According to PET-MAD-S 1.6 (machine-learned potential), Pb6Sn2Te5S3 (space group Cm) has a formation energy per atom of -0.5 eV/atom.

At the HSE06 level, the (100) surface of AgCuIn<sub>2</sub>Te<sub>4</sub> (space group I-42m, #121) (9.5 Å thick film) shows an ionisation energy of 5.6 eV.

According to HISS, NbMoAl<sub>2</sub> (space group P4mm, #99) has a density of states within about 0.4 eV of the Fermi energy of 0.459 states/eV per atom, a Voigt–Reuss–Hill shear modulus of 65.24 GPa, an E<sub>VRH</sub> of 172.9 GPa, a ν<sub>VRH</sub> of 0.325, a longitudinal sound speed in the polycrystalline material of 6.343 km/s and a S-wave velocity of the polycrystalline material of 3.228 km/s.

According to PET-OMAD-S (machine-learned potential), a neutral Sr vacancy (site 2 of 2) in Sr<sub>3</sub>ScTi<sub>2</sub>O<sub>9</sub> (space group P-3m1, #164) (30-atom cell, chemical potentials of the pure elements) has a formation energy E<sub>f</sub> of 9.4 eV.

At the HSE06 level, Rb<sub>2</sub>KTaNb<sub>2</sub>O<sub>9</sub> (space group P3m1, #156) shows a calculated VBM–CBM gap of 4.0 eV.

According to PET-MAD-S 1.6 (machine-learned potential), MoIr<sub>5</sub>Al<sub>4</sub> (space group P4/mmm, #123) has a second-order elastic constant C<sub>44</sub> of 152.2 GPa, a ν<sub>VRH</sub> of 0.258, a longitudinal sound speed in the polycrystalline material of 5.264 km/s, a S-wave velocity of the polycrystalline material of 3.006 km/s and a θ<sub>D</sub> from the mean sound velocity of 415.0 K.

At the r2SCAN level, the (110) surface of ScAg8 (space group I4/mmm) (12.2 Å film) shows a calculated VBM–CBM gap of 0.0 eV.

According to HSE06, the (010) surface of ScBi<sub>3</sub>O<sub>6</sub> (space group P2<sub>1</sub>/c, #14) (6.2 Å thick film) has a calculated VBM–CBM gap of 3.3 eV.

According to PBEsol, the (100) surface of LaPdNiGe<sub>2</sub> (space group P4/nmm, #129) (6.3 Å thick film) has a density of states within about 0.2 eV of the Fermi energy of 0.768 states/eV per atom.

At the PBEsol level, TiV<sub>2</sub>Cr (space group P4/mmm, #123) shows a density of states within about 0.2 eV of the Fermi energy of 1.580 states/eV per atom and a Fermi-surface average of v<sub>F</sub> of 2.902 10⁵ m/s.

At the PBEsol level, a Pd-on-Rh substitution (next to 2 Cu, 6 Mg and 6 Rh) in Mg<sub>5</sub>Rh<sub>6</sub>Cu (space group C2/m, #12) (1 of 12 replaced) shows an energy of substitution of -0.8 eV.

According to PET-OMat-S (machine-learned potential), ScPdCu4 (space group F-43m) has a Voigt–Reuss–Hill shear modulus of 42.54 GPa, an E<sub>VRH</sub> of 114.8 GPa, a second-order elastic constant C<sub>11</sub> of 181.5 GPa, a second-order elastic constant C<sub>12</sub> of 99.96 GPa, a second-order elastic constant C<sub>44</sub> of 43.78 GPa and a highest Γ-point phonon frequency of the simulation cell of 326.6 cm-1.

At the vdW-DF3-opt2 level, La<sub>6</sub>CoTe<sub>2</sub> (space group P31m, #157) shows a density of states within about 0.4 eV of the Fermi energy of 0.984 states/eV per atom.

At the PBEsol level, Tl6Cd2BiSb (space group Pm) shows a K<sub>0</sub> of 38 GPa.

At the HSEsol level, the (0001) surface of trigonal tellurium (7.9 Å thick film) shows a work function of 5.2 eV. Experimentally, Te (P3121) has a work function of 4.7 eV (polycrystal, preferred literature value).

According to r2SCAN, a neutral H vacancy (next to 1 O) in K<sub>2</sub>H<sub>6</sub>CoP<sub>2</sub>O<sub>8</sub> (space group C2/m, #12) (simulation box of 38 atoms) has a total spin moment per cell of 7 Bohr magnetons and a maximum local spin moment of 2.982 Bohr magnetons.

At the PBEsol level, SnSi4Ge5 (space group R3m) shows a density of states within about 0.4 eV of the Fermi energy of 0.097 states/eV per atom.

According to HISS, the (100) surface of BaPdInSn<sub>2</sub> (space group I4mm, #107) (9.7 Å thick film) has a work function of 3.6 eV.

According to HISS, W<sub>5</sub>Ag (space group Cmmm, #65) has a density of states within about 0.2 eV of the Fermi energy of 0.497 states/eV per atom.

According to PBEsol, a Cd-on-Au substitution in TiAu<sub>4</sub> (space group C2/m, #12) (1 of 24 replaced) (remark: doubtful: the average over energy may be far from the value at the Fermi level itself, and can even change the other way) has a density of states within about 0.4 eV of the Fermi energy of 0.768 states/eV per atom.

At the r2SCAN+SOC level, Au<sub>2</sub>Bi<sub>3</sub> (space group P6<sub>3</sub>/mmc, #194) shows a calculated VBM–CBM gap of 0.0 eV.

According to HSE12s, a neutral Sn antisite on the Si site (site 2 of 4) in Si<sub>2</sub>GeSn (space group Pmm2, #25) (simulation box of 32 atoms) has a density of states within about 0.4 eV of the Fermi energy of 0.059 states/eV per atom.

At the HSE06 level, chalcostibite copper antimony disulphide (space group Pnma, #62) shows an electron effective mass m* of 0.37 m₀.

At the r2SCAN+SOC level, Zr2Ta3Si4 (space group P21/c) (remark: doubtful: it includes the strain energy of another functional's geometry) shows a formation energy per atom of -0.9 eV/atom.

According to r2SCAN, a neutral Pt vacancy in Mg2PtGaO6 (space group R3) (40-atom cell) has a mean radial shift ⟨Δr⟩ of the defect's first neighbours (negative if inward) of 0.287 Å and a maximum host-atom displacement of 0.356 Å.

According to r2SCAN+D3(BJ), a Cs-on-Ba substitution (8-fold site) in tribarium silicate (Ba<sub>3</sub>SiO<sub>5</sub>) (space group I4/mcm, #140) (1 of 12 replaced) (remark: doubtful: it includes the strain energy of another functional's geometry) has an energy of substitution of 4.4 eV.

According to mBEEF, the (101) surface of PtPd<sub>2</sub>Al (space group I4/mcm, #140) (8.9 Å thick film) has a work function of 5.0 eV.

According to MACE-MPA-0 (machine-learned potential), CaNbO3 (space group R3c) (remark: without LO-TO splitting) has a highest phonon wavenumber at q = 0 (without LO–TO splitting) of 606 cm-1.

According to BLYP, Zr substituting for Hf in HfIrCuAl (space group F-43m) (1 in 8) has a density of states within about 0.4 eV of the Fermi energy of 0.567 states/eV per atom.

According to PBEsol, the (010) surface of Sn<sub>3</sub>Ge<sub>2</sub>Si (space group Cm, #8) (H-terminated 8.6 Å slab) has an electron affinity (EA) of 3.6 eV.

According to r2SCAN+rVV10, GeSiO<sub>4</sub> (space group Cmmm, #65) has a calculated largest energy gap near the Fermi level of 4.114 eV and a calculated highest occupied to lowest unoccupied eigenvalue gap of 4.114 eV.

According to MACE-MPA-0+D3(BJ) (machine-learned potential), the (101) surface of RuAl<sub>2</sub> (space group I4/mmm, #139) (5.9 Å thick film) has an E<sub>surf</sub> of 2.5 J/m^2.